compound	symmetry	system	functional	V/N [Å3/atom]
tetragonal ordered Si$_{0.5}$Ge$_{0.25}$Sn$_{0.25}$	P$\bar{4}$m2, no. 115	+1% biaxial strain in the (110) plane	GFN1-xTB (tight binding)	25
tetragonal ZnSbAsO	P4/nmm, no. 129	at 6 GPa	DFT (PBEsol)	16
HfZrSi4	Pmma	-	DFT (PBE)	17
orthorhombic HfWTi$_2$O$_8$	Cmmm, no. 65	-1% uniaxial strain along [100]	r2SCAN meta-GGA	11